gaseous Zr(NH2)(NMe2)2, name: amidobis(dimethylamido)zirconium by ωB97X-D3(BJ) => shortest Zr–N bond length (central atom to ligand) 2.033 Å, max. central atom-ligand distance d(Zr-N) 2.058 Å, narrowest N–Zr–N angle 119 °, widest N–Zr–N angle 122 °
overall reaction TiF4(g) + 8 SiH3Cl(g) = TiSi2(s) + 4 SiCl2(g) + 2 SiF2(g) + 12 H2(g) by r²SCAN+rVV10//rev-vdW-DF2 (remark: this method missed its lab check, putting depositions too far uphill) => ΔE_elec of reaction 8.86 eV, thermodynamic driving force as ΔG of reaction at 200 °C, each gas at 1 bar 3.00 eV, thermodynamic driving force as ΔG of reaction at 300 °C, each gas at 1 bar 1.92 eV, thermodynamic driving force as ΔG of reaction at 400 °C, each gas at 1 bar 0.83 eV